Calculated properties

1. CaHgSi in F-43m, temperature: 300, mass of: Hg, mass: 112.4: Boltzmann equation in r2SCAN+rVV10, with Hg's mass set to 112.4 (remark: without scattering by electrons) lattice thermal conductivity along b at 300 K by the Boltzmann equation in r2SCAN, with one element's mass changed 1.50 W/(m K), lattice thermal conductivity along c at 300 K by the Boltzmann equation in r2SCAN, with one element's mass changed 1.50 W/(m K)
2. Gd3PS3 in Pm-3m, no. 221, temperature: 300, mass of: S, mass: 79.0: Boltzmann equation in r2SCAN, with S's mass set to 79 (remark: without scattering by spins) lattice thermal conductivity along b at 300 K by the Boltzmann equation in r2SCAN, with one element's mass changed 5.71 W/(m K), lattice thermal conductivity along c at 300 K by the Boltzmann equation in r2SCAN, with one element's mass changed 5.71 W/(m K)
3. BaBe8As2P4 in Immm, no. 71, temperature: 300, mass of: Ba, mass: 87.6: Boltzmann equation in r2SCAN+rVV10, with Ba's mass set to 87.6 (remark: without scattering by electrons) lattice thermal conductivity along b at 300 K by the Boltzmann equation in r2SCAN, with one element's mass changed 13.76 W/(m K), lattice thermal conductivity along c at 300 K by the Boltzmann equation in r2SCAN, with one element's mass changed 3.59 W/(m K)